First-principles data

r²SCAN gives a neutral vacancy on the Sb sublattice (VSb) (site 3 of 3) in CaPd3Sb4Sr2 (space group P-4m2) (cell size N_atoms = 30) a density of states within about 0.4 eV of the Fermi energy of 0.408 states/eV per atom.

PET-OMat-S (machine-learned potential) gives Mn2CoNi (space group I-4m2) a bulk modulus B of 136 GPa.

HSE06 gives LaPdSn (space group Pnma) a density of states within about 0.4 eV of the Fermi energy of 0.570 states/eV per atom.

r²SCAN gives substitutional Bi on the Sb site (BiSb) (site 4 of 6) in GaIn5Sb6 (space group Cm) (1 of 18 replaced) a unit cell dimension a of 15.25 Å, a cell parameter along the b axis of 4.589 Å, a lattice constant c of 13.03 Å, an average distance from the dopant site to its 4 nearest neighbors of 2.884 Å and a volume change per atom of 0.497 %.

HSE06 gives a (100)-oriented surface of Al2B2Fe3 (space group Cmmm) (slab thickness = 4.3 Å) a calculated VBM–CBM gap of 0.00 eV.

HSE12s gives Sr3Cu2Ge3 (space group Cmcm) a calculated VBM–CBM gap of 0.00 eV.

r²SCAN gives substitutional Ga on the Sn site (GaSn) (site 1 of 2) in As4BeSn2Zn (space group I-4) (1 of 10 replaced) a calculated largest spacing between adjacent energy levels near the Fermi level of 0.882 eV and a calculated energy separation between the highest filled and lowest empty states of 0.000 eV.

r²SCAN predicts that a (010)-oriented surface of Al5AuLaPt (space group Imm2) (slab thickness = 10.9 Å) (remark: doubtful) has a density of states within about 0.2 eV of the Fermi energy of 0.395 states/eV per atom.

HSE06 gives a (001)-oriented surface of Au3GaInSb (space group P21/m) (slab thickness = 8.1 Å) (remark: doubtful: the k-mesh, or the interpolation on it, may be too coarse) a work function Φ of 4.27 eV.

HSE06 gives Si substituting for P in GaAlPAs (space group P3m1) (1 in 9) (remark: doubtful) a total spin moment ms of the cell of 0.252 Bohr magnetons and a maximum site-projected spin moment of 0.021 Bohr magnetons.

HSE06 predicts that a (100)-oriented surface of CrB-type ScSi (slab thickness = 7.9 Å) has a density of states within about 0.2 eV of the Fermi energy of 0.639 states/eV per atom.

LDA predicts that substitutional S on the Te site (STe) in a sheet of Se4Te2Zr3 (dopant: S, 16.7%) has a valence band maximum below the vacuum level of 5.39 eV.

r²SCAN predicts that Br4ClCs2In (space group I4mm) has an E_f of -1.73 eV atom⁻¹.

PBEsol gives a (100)-oriented surface of CdHgTe2 (space group Pnma) (slab thickness = 11.6 Å) a valence band maximum below the vacuum level of 5.20 eV.

vdW-DF predicts that a (010)-oriented surface of F8MgSrZn2 (space group Cmmm) (slab thickness = 7.0 Å) (remark: doubtful: it includes the strain energy of another functional's geometry) has a surface formation energy of 0.52 J m-2.

HSE06 predicts that a neutral vacancy on the Ti sublattice (VTi) in Mg2S8ScTi3 (space group R-3m) (cell size N_atoms = 28) has a density of states within about 0.4 eV of the Fermi energy of 0.196 states/eV per atom.

r²SCAN predicts that neutral Ru on the Sc site (RuSc) in PtRuScSn (space group I-4m2) (32 atoms per supercell, pure elements as reference) has a formation energy E_f of 3.20 eV.

r²SCAN predicts that a neutral Cu-on-Mo antisite in Ti4MoCu3 (space group P4/mmm) (32-atom cell, from the pure elements) has a formation energy E_f of 0.20 eV.

LDA predicts that HfNbPd (space group P4/nmm) has a calculated VBM–CBM gap of 0.00 eV.

r²SCAN predicts that substitutional Pt on the Rh site (PtRh) in CrRh3 (space group Pm-3m) (dopant: Pt, 4.17%) has a unit cell dimension a of 3.789 Å, an average distance from the dopant site to its 12 nearest neighbors of 2.694 Å and a volume change per atom of 0.137 %.

PET-OMAD-S (machine-learned potential) predicts that a neutral vacancy on the Sn sublattice (VSn) (next to 1 Ge, 1 Si and 2 Sn) in Ge2Si7Sn3 (space group Cm) (36 atoms per supercell, pure elements as reference) has a formation energy E_f of 0.84 eV.

r²SCAN gives C3CrTa2 (space group P-3m1) a density of states within about 0.4 eV of the Fermi energy of 0.286 states/eV per atom, a DOS spin polarization near EF of 10.90 % and a maximum site-projected spin moment of 2.324 Bohr magnetons.

r2SCAN+SOC predicts that the neutral Sn self-interstitial (Sn_i) in Ge7SiSn8 (space group P3m1) (48 atoms per supercell, pure elements as reference) (remark: doubtful: it includes the strain energy of another functional's geometry) has a formation energy E_f of 2.29 eV.

HISS predicts that a (001)-oriented surface of K2NiF4-type Ca2O4Si (slab thickness = 11.6 Å) (remark: doubtful: it includes the strain energy of another functional's geometry) has a surface formation energy of 0.85 J m-2.